Computed values

bare (100) face of TiN, surface Ti atom (bonded to 5 N, and to Cl of the adsorbate; level with the adsorbate-free surface's top heavy atom; one of 3 alike) beside intact adsorbed InCl3, adsorbate coverage of 0.86 per nm²
functional: r²SCAN+rVV10
remark: partly dissociated, with a bond stretched by over 18%
shortest bond length Ti-N: 2.11 Å
longest bond length Ti-N: 2.13 Å
bond length Ti-Cl (to the adsorbate): 2.45 Å